DFT results

With SevenNet-0 (machine-learned potential), we obtain for a C11b WSi₂(001) slab (film thickness 3.9 Å) a surface formation energy of 1.50 J/m². With r2SCAN, we obtain for a CoMnV₂(110) slab (P4/mmm) (film thickness 6.1 Å) (remark: doubtful: it includes the strain energy of another functional's geometry) a surface formation energy of 2.80 J/m². Calculations on the (010) surface of TiTaAl4 (Amm2) (5.9 Å film) with PET-OMAD-S (machine-learned potential) yield a surface formation energy of 1.93 J/m². With PBE, we obtain for a ZrHf₅N₆(100) slab (C2/m) (film thickness 14.5 Å) a surface formation energy of 2.72 J/m².